Simulation summary

| crystal | space group | experiment | functional | formation energy [eV/atom] |
|---|---|---|---|---|
| Hf1 Mn1 Pd2 | Fm-3m | - | r2SCAN | -0.59 |
| KRa2CuO4 | I4/mmm | - | r2SCAN | -1.89 |
| Ba2 La1 O6 Pa1 | Fm-3m | - | r2SCAN | -3.49 |
| B3 O5 Rb1 | C2/c | - | r2SCAN+rVV10 | -2.62 |
| CoF2 | I-42d | CoF2 (P42/mnm): formation enthalpy -692 kJ/mol (single crystal, 298 K) | r2SCAN+U | -2.11 |
| Bi2 Hg1 O6 | P-31m | - | r2SCAN | -0.71 |
| pyrochlore-type NiF3 | - | - | r2SCAN+U | -1.80 |
| Hf2 In1 Nb1 O8 | P2 | - | r2SCANh | -3.13 |
| Cu8 K3 S4 Te2 | C2/m | - | r2SCAN | -0.57 |
| gamma'-MoC | P63/mmc | MoC (phase not stated): formation enthalpy -8.368 kJ/mol, or -0.04336 eV/atom (298 K) | r2SCAN | -0.13 |
| Ni9 Sn1 | P4/mmm | - | r2SCAN | -0.02 |
| Bi1 Br1 Fe1 O3 Tl1 | P4/nmm | - | r2SCAN+U+rVV10 | -1.27 |
| ordered ThGe0.5Si0.5F8 | Pm | - | r2SCAN+rVV10 | -3.68 |
| Ag2 Bi1 I3 Te1 | Amm2 | - | r2SCAN+rVV10 | -0.29 |
| Au1 Br1 F1 | Ibam | - | r2SCAN+rVV10 | -0.58 |
| Sr3Ga2Al2 | Immm | - | r2SCAN | -0.40 |
| Cu1 Fe3 Li4 O8 | R-3m | - | r2SCAN+U | -1.77 |
| Cs3 Pb3 Sr1 Tl1 | Cmc21 | - | r2SCAN | -0.41 |
| Ba1 La4 Ni1 Se4 | R-3m | - | r2SCAN+rVV10 | -1.84 |
| C4 Mg1 Ta3 | I4/mmm | - | PBEsol | -0.40 |
| Hf1 Ru1 Te1 | F-43m | - | PBE | -0.60 |
| Be1 K2 Te2 | Ibam | - | r2SCAN | -0.98 |
| Au1 Na1 O14 S4 | P21/c | - | r2SCAN | -1.25 |
| F6 Sn1 Zn1 | R-3 | - | PBE0 | -2.58 |